Simulation summary

When a freestanding anatase (I41/amd) TiO2 (112) slab with 6 cation layers (with 1 H2O taken up on each face per 29 Å² cell) is calculated with one-shot HSE06 on r2SCAN+rVV10 orbitals and geometries (remark: not checked against measurements; sensitive to the arrangement of H; the k-mesh can miss a band edge), the ionisation energy (mean of both faces) is 8.02 eV. We ran HSE06 on r2SCAN+rVV10 geometries on a freestanding HfO2 membrane with (100) faces and 8 cation layers, derived from the tetragonal P42/nmc polymorph (indexed on a 3.6 × 3.6 × 5.2 Å cell, with 1 × (O added as a peroxide) on each face per 37 Å² cell) (remark: this method missed its lab check; it may have no barrier to the lower form; only metastable; the k-mesh can miss a band edge) and found that its ionization energy (IE) from the bulk VBM to the mean vacuum level of the two faces is 7.77 eV. We ran r2SCAN+rVV10 on a free-standing (001) slab of antipolar orthorhombic (Pbca) ZrO2 with 6 cation layers (indexed on a 10.1 × 5.3 × 5.1 Å cell, bare) (remark: the same calculation in HSE06 missed its lab check; the k-mesh can miss a band edge) and found that its ionization energy (IE) from the bulk VBM to the mean vacuum level of the two faces is 7.21 eV. We ran one-shot HSE06 on r2SCAN+rVV10 orbitals and geometries on a free-standing α-Al2O3(11-20) slab (corundum, R-3c) with 4 cation layers (indexed on a 4.8 × 4.8 × 13.0 Å cell, bare) (remark: not checked against measurements; the k-mesh can miss a band edge) and found that its ionisation energy (mean of both faces) is 8.09 eV, its electron affinity referenced to the mean vacuum level of the two surfaces is 3.11 eV and its calculated E_gap (counting any surface states) is 4.98 eV. When a free-standing (101) slab of polar orthorhombic (Pca21) Hf0.5Zr0.5O2 with 8 cation layers (polar axis c, Hf and Zr in alternate planes, with 1 × (F⁻ added on the positive face and H⁺ added on the negative face) per 37 Å² cell) is calculated with HSE06 on r2SCAN+rVV10 geometries (remark: this method missed its lab check; sensitive to the arrangement of H; the k-mesh can miss a band edge), the depth of the bulk valence band maximum below the vacuum level of the positive polar face is 7.72 eV and the IP (bulk VBM, P⁻ surface) is 6.78 eV. When a freestanding rutile-type GeO2 (P42/mnm) nanosheet with (101) faces and a thickness of 6 cation layers (bare) is calculated with r2SCAN+rVV10 (remark: not checked against measurements; the k-mesh can miss a band edge), the ionisation energy (mean of both faces) is 7.75 eV, the electron affinity referenced to the mean vacuum level of the two surfaces is 5.53 eV and the calculated E_gap (counting any surface states) is 2.23 eV. We ran r2SCAN+rVV10 on a free-standing (110) film of 10 cation layers cut from zinc blende (F-43m) AlN (indexed on a 4.4 × 4.4 × 4.4 Å cell, 2×2 cell, with 3 HF taken up on each face per 54 Å² cell) (remark: the same calculation in HSE06 missed its lab check; sensitive to the arrangement of H; the k-mesh can miss a band edge) and found that its ionization energy (IE) from the bulk VBM to the mean vacuum level of the two faces is 7.99 eV. When a free-standing (100) slab of polar orthorhombic (Pca21) Hf0.5Zr0.5O2 with 6 cation layers (polar axis c, Hf and Zr in alternate planes, 1×2 cell, bare, doped with 2 Gd for Hf and 1 O vacancy per 51 Å² cell, dopants in the middle layers) is calculated with one-shot HSE06 on r2SCAN+rVV10 orbitals and geometries (remark: not checked against measurements; the doped film is only metastable; the k-mesh can miss a band edge; 4f levels left out), the ionisation energy (face with the higher vacuum level before doping) is 8.17 eV, the ionisation energy (face with the lower vacuum level before doping) is 8.42 eV, the electron affinity (face with the higher vacuum level before doping) is 2.97 eV, the electron affinity (face with the lower vacuum level before doping) is 3.21 eV and the calculated E_gap (counting any surface states) is 5.21 eV. We ran HSE06 on r2SCAN+rVV10 geometries on a free-standing (110) film of 8 cation layers cut from zinc blende (F-43m) ZnO (indexed on a 4.5 × 4.5 × 4.5 Å cell, bare) (remark: this method missed its lab check; the k-mesh can miss a band edge) and found that its ionization energy (IE) from the bulk VBM to the mean vacuum level of the two faces is 7.03 eV. When a free-standing (100) slab of polar orthorhombic (Pca21) Hf0.5Zr0.5O2 with 6 cation layers (polar axis c, Hf and Zr in alternate planes, 1×2 cell, bare, doped with 2 La for Hf and 1 O vacancy per 51 Å² cell, dopants in the middle layers) is calculated with one-shot HSE06 on r2SCAN+rVV10 orbitals and geometries (remark: not checked against measurements; the doped film is only metastable; the k-mesh can miss a band edge), the ionisation energy (face with the higher vacuum level before doping) is 7.87 eV, the ionisation energy (face with the lower vacuum level before doping) is 8.42 eV, the electron affinity (face with the higher vacuum level before doping) is 3.10 eV, the electron affinity (face with the lower vacuum level before doping) is 3.64 eV and the calculated E_gap (counting any surface states) is 4.77 eV.